Simulation summary

| compound | space group | system | theory | transverse elastic wave velocity in the polycrystal [km/s] | Debye temperature from elastic constants [K] | observed |
|---|---|---|---|---|---|---|
| orthorhombic Zn$_{2}$NiCoSc$_{2}$ | Pmna | - | PET-OMat-S (machine-learned potential) | 2.660 | 359.0 | - |
| monoclinic Sn$_{2}$AgSe$_{3}$ | C2/m | C2/m order | MACE-MPA-0 (machine-learned potential) | 1.683 | 192.8 | - |
| triclinic ZnCu$_{2}$GeS$_{3}$Te | P1 | P1 order with 42% unlike pairs | PET-OMat-S (machine-learned potential) | 2.456 | 295.7 | - |
| monoclinic Al$_{5}$NiAgBa | C2/c | - | MACE-MPA-0 (machine-learned potential) | 2.965 | 363.4 | - |
| orthorhombic metallic uranium | - | - | BEEF-vdW | 2.349 | 282.8 | transverse speed of sound 2.02 km/s, Debye temperature 160 K (295 K) |
| monoclinic RhTa | P2$_{1}$/m | - | r²SCAN | 2.345 | 312.7 | - |
| MgAg2SiTe3S | P1 | - | GGA-PBEsol | 1.690 | 187.2 | - |
| orthorhombic SnGe | Pmma | - | DFT-LDA | 2.300 | 249.8 | - |